Simulation summary

r2SCAN predicts that an oxygen divacancy (V_O–V_O) in monoclinic hafnium(IV) oxide (P2_1/c) (charge 0, on the O site with 4 Hf at 2.14 to 2.25 Å, atom: Hf with 5 O at 2.04 to 2.21 Å, 2.2 Å from the defect) (remark: the vacancy's electrons may be shared out unevenly) has a Bader charge of Hf (ground state) of 1.85 e and a change in the Bader charge of Hf (from the perfect crystal) of -0.80 e.
r2SCAN on r2SCAN+rVV10 geometries gives a Hf atom (in C11H13Hf; bonded to 11 C, and to O of the surface) of reacted HfCp2Me2 (split into C11H13Hf (on O) and CH3 (on Si)) on dried non-crystalline SiO2 with strained, surface-exposed Si and free OH at an areal density of 1.4 nm⁻² (adsorption density 0.69 nm⁻²) (remark: one small patch, and a learned potential made the glass; the surface is metastable, as it has a lower form; other products may be lower) a Bader charge of Hf (ground state) of 2.23 e, a Bader charge of Hf (with the core hole, counting its charge) of 2.15 e and an adsorbate's gain of Bader electrons with the core hole (which overstates the charge transfer) of 0.18.
r2SCAN predicts that the vacancy–magnesium complex (V_O–Mg_Hf) in hafnium zirconate (Pc) (polar orthorhombic phase, Hf and Zr in alternate (001) planes, charge 0, on the O site with 2 Hf at 2.04 to 2.13 Å and 1 Zr at 2.17 Å, atom: Hf with 6 O at 2.00 to 2.23 Å, 2.4 Å from the defect) has a Bader charge of Hf (ground state) of 2.60 e and a change in the Bader charge of Hf (from the perfect crystal) of -0.06 e.
r2SCAN on r2SCAN+rVV10 geometries predicts that a Hf atom (bonded to 2 Cl and 10 C) of intact adsorbed HfCp2Cl2 on bare Cu(111) (coverage 1.14 per nm²) has a Bader charge of Hf (ground state) of 2.17 e.
r2SCAN+rVV10 gives Hf adatom on free-standing graphene with a H-passivated six-atom pore (one ring missing), one H on each of the 6 rim atoms (at its final position after adsorption) a Bader charge of Hf of 1.09 e, a Hirshfeld moment of Hf of 1.59 μB, a net spin moment of 2 μB and a shortest Hf-C distance of 2.28 Å.
r2SCAN gives Hf solute atom at an Re lattice site near the I2 SF on (0001) of rhenium (P6_3/mmc) a Bader charge of Hf (on the site nearest the fault plane) of 1.57 e, a distance from Hf to its nearest atom (on the site nearest the fault plane) of 2.833 Å, a Bader charge of Hf (far from the fault) of 1.55 e, a distance from Hf to its nearest atom (far from the fault) of 2.819 Å and a relaxation volume (far from the fault) of 6.2 Å³.
r2SCAN on r2SCAN+rVV10 geometries predicts that a Hf atom (in C7H14HfN3; bonded to 3 N and 5 C, and to N of the surface) of the adsorbed product of the step N-Hf(C5H5)(NMe2)2* + N2H4 → N-Hf(C5H5)(NMe2)(NHNH2)* + HNMe2 (earlier: HfCp(NMe2)3 binds at N-H and loses NMe2 as HNMe2) on β-Si3N4(0001) surface with 6.0 NH2 and 6.0 NH groups per nm² (adsorption density 0.67 nm⁻²) (remark: the product may have lower forms) has a Bader charge of Hf (ground state) of 2.33 e, a Bader charge of Hf (with the core hole, counting its charge) of 2.31 e and an adsorbate's gain of Bader electrons with the core hole (which overstates the charge transfer) of 0.29.
r2SCAN gives a Hf atom (bonded to 7 O at 2.05 to 2.40 Å; 2.5 Å from the defect's centre; 3.5 Å into the amorphous HfO2 from the electrode's outer plane) at an O vacancy (2.1 Å into the amorphous HfO2 from the electrode's outer plane) in a stack of TiN(001)/a-HfO2/TiN(001) stack with 5.2 extra O atoms per nm² (remark: one small model of the interface; the stack has a lower, rebuilt form) a Bader charge of Hf (ground state) of 2.72 e and a gain of electrons on the atom with a core hole (in the bands within about 1 eV of the Fermi level) of 0.35.
r2SCAN on r2SCAN+rVV10 geometries gives a Hf atom (bonded to 3 N and 5 C) of intact adsorbed HfCp(NMe2)3 on clean NiAl(110) (adsorption density 1.08 nm⁻²) a Bader charge of Hf (ground state) of 2.26 e.
r2SCAN on r2SCAN+rVV10 geometries gives a Hf atom (bonded to 4 Cl, and to 2 N of the surface) of intact adsorbed HfCl4 on Si(100)-(2×1), with one NH2 and one H on each dimer, and every NH2 on the same side of the row (coverage 0.85 per nm²) (remark: less sure, as electrons probably drifted into a level that the hole pulls down) a Bader charge of Hf (with the core hole, counting its charge) of 2.41 e and an adsorbate's gain of Bader electrons with the core hole (which overstates the charge transfer) of 0.27.